DFT results

Crystal  Space group  Case  Functional  Remark  Result
Cd2MnI6  P-31m  -  r2SCAN+SOC  -  magnetic moment per atom 0.56 μB per atom
NaBaAgVSe4  I-4  -  HSE06 hybrid DFT  -  atomic volume 27.9 A^3/atom
Ba2TlVO6  Fm-3m  -  PBE0  -  calculated Eg^dir 3.670 eV
Li3As  Pm-3n  on the lattice of Li3P  DFT (PBEsol)  doubtful  static k value 15.2
Pd5Pt  Cmmm  -  r2SCAN+rVV10  -  DOS within ~0.2 eV of EF 1.911 states/eV per atom
NiAuIn  Imma  -  r2SCAN meta-GGA  -  enthalpy of formation -0.16 eV per atom
Ti2Zn2C  R-3m  -  r2SCAN meta-GGA  -  enthalpy of formation -0.49 eV per atom
Pb4S3O5  P1  -  GAM  -  DOS within ~0.4 eV of EF 0.389 states/eV per atom
AgGa2AsSe2  I-4m2  -  DFT (PBEsol)  -  bulk modulus K 62 GPa
Zn2BN2Cl  C2/c  -  DFT (PBEsol)  -  static k value 9.4
TiGe  P-6m2  -  DFT (PBEsol)  -  minimum optical phonon frequency ω_min at the Γ point (imaginary modes negative) -51.96 cm^-1
SnPbS4  P21/c  -  PET-OMat-S (machine-learned potential)  -  atomic volume 27.5 A^3/atom
CuSnF6  P-1  -3% uniaxial strain along [010]  HSE06 hybrid DFT  -  maximum first-shell Cu–neighbour separation r_max 1.941 angstrom; average transverse strain 0.180 %
ZnCd3Te3Se  R3m  -  r2SCAN meta-GGA  doubtful  static k value 10.8
Mg2Sb2S4BrCl  Cm  -  B3LYP+SOC  -  calculated E_gap 2.93 eV
RbLaPbF6  P3  -  HSE06 hybrid DFT  -  calculated E_gap 6.57 eV
BaPbCu4O6  C2/m  -  HSE06 hybrid DFT  -  enthalpy of formation -0.86 eV per atom
Ag5AuO4  C2/m  -  r2SCAN meta-GGA  -  enthalpy of formation -0.05 eV per atom
ZrTaC2  P4mm  -  HSE06 hybrid DFT  -  calculated E_gap 0.00 eV
InHOSe  P21/m  using the LuHOSe cell parameters  HSE06 hybrid DFT  -  calculated Eg^dir 0.647 eV
Nb2CuSi2  Immm  -  DFT (PBEsol)  without LO-TO splitting  highest optical phonon frequency at Γ 462 cm^-1
SiGe  P-6m2  under +3.6% shear between [0001] and [11-20]  r2SCAN meta-GGA  -  energy relative to the unstrained structure 4.578 meV atom⁻¹; τ 1.910 GPa
La2Al2O2Se3S  Pmc21  -  DFT-LDA  -  hole effective mass (harmonic mean over directions) 0.433 m_e
ZrAl3-type Pd3In  I4/mmm  +1% uniaxial deformation along [001]  PET-OMat-S (machine-learned potential)  -  minimum optical phonon frequency ω_min at the Γ point (imaginary modes negative) 93.23 cm^-1
AgAlC4P2N2  Cmm2  -  DFT (PBEsol)  doubtful  effective mass of electrons 1.81 m_e
Cd4S2SeTe  I-4m2  at 1.5 GPa  r2SCAN meta-GGA  -  a 5.662 angstrom; lattice parameter c 11.23 angstrom; mass per unit volume 6.644 g/cm3; avg. NN distance rNN 2.710 angstrom; mean Cd-site bond distance (CN = 6) 2.826 angstrom
La2ScSi2  Immm  -  DFT (PBEsol)  -  longitudinal wave velocity of the polycrystalline aggregate 4.888 km/s; aggregate shear-wave velocity VS 2.805 km/s; Debye temperature ΘD from the average sound velocity 319.0 K
Y2Al2Se  R-3m  using the Y2Ga2Se cell parameters  DFT (PBEsol)  -  resistivity ρ at 300 K 31.5 micro-ohm cm
CdPbGeO4  Pmc21  biaxially strained by +1.6% in the (100) plane  HSEsol+SOC  -  energy relative to the unstrained structure 3.374 meV atom⁻¹; average in-plane normal stress (+ tensile, − compressive) 2.452 GPa
SnSi4Ge5  R3m  -  HSE06 hybrid DFT  -  atomic volume 22.7 A^3/atom
Ba3SiS4O  R3m  -  r2SCAN meta-GGA  -  enthalpy of formation -2.19 eV per atom
CsRb4ICl4  Imm2  -  r2SCAN+D3(BJ)-ATM  doubtful  hole effective mass (harmonic mean over directions) 2.012 m_e